Simulation summary

compound  symmetry  system  functional  remark  result
VPd₃(0001)  P6₃/mmc  4.4 Å thick film  DFT (r2SCAN)  -  density of states within about 0.2 eV of the Fermi energy 0.725 states/eV per atom; spin polarization near the Fermi level 62.32 %; largest local magnetic moment (spin contribution) 2.019 Bohr magnetons
GePbC(11-20)  P-3m1  7.7 Å thick film  DFT (r2SCAN)  -  workfunction 4.33 eV
Ba₂Au₆AgZn(010)  C2/m  10.3 Å thick film  DFT (r2SCAN)  -  surface energy per unit area 0.66 J/m2
La₂ScRh₄Ge₃  C222  Ga_Ge (8-fold site), 1 out of 9  DFT (r2SCAN)  -  substitutional energy 0.27 eV
Y₂Cu₂O₅(010)  C2/m  7.8 Å thick film  HISS  -  calculated bandgap energy 0.56 eV
ScSb₅Se₆Te₃  -  As_Te (site 3 of 3) in a sheet, 1 out of 9  DFT (PBEsol)  doubtful  workfunction 4.91 eV
FrLiZnPo₂(100)  I-4m2  6.8 Å thick film  hybrid DFT (HSE06)  -  E_vac − E_CBM 2.91 eV
C11b Ti₂Pd  -  In_Ti, 1 out of 18  r2SCAN+D3(BJ)+SOC  doubtful: it includes the strain energy of another functional's geometry  substitutional energy 0.20 eV
InGa₃P₃As(11-20)  R3m  4.0 Å thick film  DFT (r2SCAN)  -  surface energy per unit area 0.56 J/m2
BaSr₂Zn₃O₆  C2  -  hybrid DFT (HSE06)  -  Voigt–Reuss–Hill shear modulus 35.45 GPa; aggregate Young's modulus Y (VRH) 94.68 GPa; enthalpy of mixing ΔH_mix from the P3121 end members BaZnO₂ and SrZnO₂ 1.350 meV atom⁻¹; Poisson's ratio (Hill) 0.336; polycrystalline longitudinal sound velocity 5.196 km/s; polycrystalline shear wave velocity 2.585 km/s
Hg2ZnSTe2  I-4m2  (100) surface, 8.7 Å film  DFT (r2SCAN)  -  surface energy per unit area 0.20 J/m2
AlZn7S5Te3  P1  middle pair  AM05  doubtful: it includes the strain energy of another functional's geometry  pair interaction energy (negative = attractive) -0.165 eV
Cu₃Ga₃Se₂Te₄  C2  Ni_Cu (site 3 of 3), Ni doping level: 16.7%  DFT (r2SCAN)  -  net spin magnetic moment per cell 1 Bohr magnetons; largest local magnetic moment (spin contribution) 0.829 Bohr magnetons
Mg2Zn5STe6  R3m  neutral Mg vacancy (next to 1 S and 3 Te), 42-atom cell, from the pure elements  DFT-LDA  doubtful: it includes the strain energy of another functional's geometry  defect formation energy 3.58 eV
Sc₁₂TiAl₃  P4/mmm  V_Al (q = 0) (site 1 of 2), 32-atom cell, μ_i = μ_i(pure element)  DFT (PBEsol)  -  defect formation energy 3.54 eV
CdZn₂STe₂(11-20)  P3m1  8.5 Å thick film  HSE12  -  E_vac − E_CBM 3.37 eV
La₁₂Y₃In  P4/mmm  Inᵢ (q = 0), supercell size: 32 atoms  DFT (PBEsol)  -  density of states within about 0.4 eV of the Fermi energy 1.330 states/eV per atom
BaRhPtIn₂  P4/nmm  -  hybrid DFT (HSE06)  -  calculated bandgap energy 0.00 eV
Ca₂PdAu(010)  P2₁/m  4.5 Å thick film  DFT (PBEsol)  -  surface energy per unit area 0.90 J/m2
chalcopyrite zinc germanium diarsenide  I-42d  Sn_Ge, 1 out of 8  DFT (r2SCAN)  -  substitutional energy -0.01 eV
Cu₃In₇  Im-3m  V_Cu (q = 0), 40-atom cell, Cu-rich growth conditions  PET-OMat-S (machine-learned potential)  -  defect formation energy 0.10 eV
TaNb₂SiC₄  P3m1  -  mTASK  -  density of states within about 0.4 eV of the Fermi energy 0.364 states/eV per atom
AuCu2Zn  I-4m2  (100) surface, 3.8 Å film  r2SCAN+rVV10  -  workfunction 4.70 eV
Ca4PdAu2Ag  R-3m  -  DFT (PBEsol)  -  density of states within about 0.4 eV of the Fermi energy 0.536 states/eV per atom
cupric molybdate-III(100)  -  13.9 Å thick film  TM  not the ground state; doubtful: it includes the strain energy of another functional's geometry  surface energy per unit area 2.60 J/m2
Pd₂SiGeSe₆  Cm  -  r2SCAN+rVV10  -  mean atomic volume 24.2 A^3/atom
Fe₄RhPd₄(110)  I4/mmm  11.2 Å thick film  DFT (PBEsol)  -  magnetization M 1.56 Bohr magnetons per atom
Mg₂AgInSe₄(010)  Cm  4.3 Å thick film  r2SCAN+rVV10  -  ionization potential 6.00 eV
Fe₂CoPtB₂(110)  Fmm2  3.7 Å thick film  hybrid DFT (HSE06)  -  magnetization M 1.27 Bohr magnetons per atom
SbAsP₆  Pm  -  DFT-LDA  -  density of states within about 0.4 eV of the Fermi energy 0.213 states/eV per atom
Mg₃Au₂Zn₂(110)  Cmmm  11.9 Å thick film  hybrid DFT (HSE06)  -  density of states within about 0.2 eV of the Fermi energy 0.340 states/eV per atom
Sr₃In₂Sn₂  Immm  -  HISS  -  density of states within about 0.4 eV of the Fermi energy 0.258 states/eV per atom